Calculated properties

We ran HSEsol on B₂Ru₂Tb in I4/mmm (uniaxial strain ∥ [110]: -1%) and found that its magnetic moment per atom is 1.23 μ_B/atom.